{"formula": "SrFe4Si2P2", "sg": "I4/mmm", "xc": "DFT-r2SCAN", "E_f [eV atom⁻¹]": -0.18}
{"formula": "Mn2VTe5", "sg": "Pbca", "xc": "r2SCAN+rVV10", "E_f [eV atom⁻¹]": -0.46}
{"formula": "Mn2VS3", "sg": "Cm", "xc": "r2SCAN+rVV10", "E_f [eV atom⁻¹]": -1.08}
{"formula": "Y2BiNiO6", "sg": "P-1", "xc": "r2SCAN+U+rVV10", "E_f [eV atom⁻¹]": -2.49}
{"formula": "AgTiNbO5", "sg": "I4/mmm", "xc": "DFT-r2SCAN", "E_f [eV atom⁻¹]": -2.42}
{"formula": "YAl3S6", "sg": "I41/amd", "xc": "r2SCAN+rVV10", "E_f [eV atom⁻¹]": -1.45}
{"formula": "AgRuO(PO4)", "sg": "P2_12_12_1", "xc": "HSE06+D3", "E_f [eV atom⁻¹]": -1.42}
{"formula": "Y4B", "sg": "P2/m", "xc": "DFT-r2SCAN", "E_f [eV atom⁻¹]": -0.15}
{"formula": "Pt2IrO6", "sg": "Pmn2_1", "xc": "DFT-r2SCAN", "E_f [eV atom⁻¹]": -0.73}
{"formula": "As2TeSeS", "sg": "P2_1/m", "xc": "optB86b-vdW", "E_f [eV atom⁻¹]": -0.06}
{"formula": "CeNb2Sb4", "sg": "Pbcm", "xc": "r2SCAN+rVV10", "E_f [eV atom⁻¹]": -0.52}
{"formula": "CuIn3As2Se2", "sg": "P-4m2", "xc": "DFT-r2SCAN", "E_f [eV atom⁻¹]": -0.46}
{"formula": "Ni2MnTe6", "sg": "P-31m", "xc": "r2SCAN+rVV10", "E_f [eV atom⁻¹]": -0.26}
{"formula": "MgCo2O3", "sg": "Cmmm", "xc": "r2SCAN+U", "E_f [eV atom⁻¹]": -1.84}
{"formula": "MgAl2SiO6", "sg": "P2/c", "xc": "DFT-r2SCAN", "E_f [eV atom⁻¹]": -3.17}
{"formula": "ScSb3S6", "sg": "Cmc2_1", "xc": "r2SCAN+rVV10", "E_f [eV atom⁻¹]": -0.79}
{"formula": "PtSnO4", "sg": "P2/m", "case": "no spin", "xc": "r2SCAN+rVV10", "E_f [eV atom⁻¹]": -1.28}
{"formula": "HfO", "sg": "P-62m", "xc": "DFT-r2SCAN", "E_f [eV atom⁻¹]": -2.79}
{"formula": "Ti2AuGa", "sg": "I4/mmm", "case": "nonmagnetic calculation", "xc": "DFT-r2SCAN", "E_f [eV atom⁻¹]": -0.47}
{"formula": "ScHgIn", "sg": "P6_3/mmc", "xc": "DFT-r2SCAN", "E_f [eV atom⁻¹]": -0.38}
{"formula": "GaNbMoO7", "sg": "Cc", "xc": "r2SCAN+rVV10", "E_f [eV atom⁻¹]": -2.38}
{"formula": "TiTc2O6", "sg": "Pbcn", "case": "nonmagnetic calculation", "xc": "r2SCAN+U", "E_f [eV atom⁻¹]": -2.18}
{"formula": "PaSn", "sg": "Fm-3m", "case": "nonmagnetic calculation", "xc": "r2SCAN+rVV10", "E_f [eV atom⁻¹]": -0.04}
{"formula": "MgCdZnO3", "sg": "P6_1", "xc": "DFT-r2SCAN", "E_f [eV atom⁻¹]": -1.88}
{"formula": "In2SiO3", "sg": "C2/m", "xc": "DFT-r2SCAN", "E_f [eV atom⁻¹]": -1.92}
{"formula": "MnScTiO5", "sg": "P-1", "xc": "r2SCAN+U", "E_f [eV atom⁻¹]": -3.10}
{"formula": "NiIn4C2", "sg": "P-3", "xc": "DFT-r2SCAN", "E_f [eV atom⁻¹]": -0.03}
{"formula": "Mo15S19", "sg": "P6_3/m", "xc": "DFT-r2SCAN", "E_f [eV atom⁻¹]": -0.75}
{"formula": "B2As", "sg": "C2/m", "xc": "r2SCAN+rVV10", "E_f [eV atom⁻¹]": -0.15}
{"formula": "Co2FeRuS5", "sg": "I-4", "xc": "r2SCAN+rVV10", "E_f [eV atom⁻¹]": -0.48}
{"formula": "CrHfTiO7", "sg": "C2", "xc": "r2SCAN+rVV10", "E_f [eV atom⁻¹]": -2.77}
{"formula": "ordered ZnTe0.5S0.5", "sg": "P-4m2", "xc": "r2SCAN+rVV10", "E_f [eV atom⁻¹]": -0.71}